Simulation summary

Calculations on gadolinium monobismuthide (Fm-3m, no. 225) with r2SCAN+rVV10 yield a bare conduction-electron plasma energy E<sub>p</sub> of 1.85 eV, a lowest bulk plasmon energy of 12.84 eV, a percentage of solar radiation absorbed by an opaque slab of 58 %, a luminous transmittance of a 10 nm thick film of 34 % and an average interband dielectric loss factor ε″ over the 800–2500 nm band of 11.